HfTaFe2Ga10 (I4/mmm) by AM05 (remark: doubtful: it includes the strain energy of another functional's geometry) => alloy formation enthalpy from the P4/mmm parent compounds TaFeGa5 and HfFeGa5 -0.850 meV/atom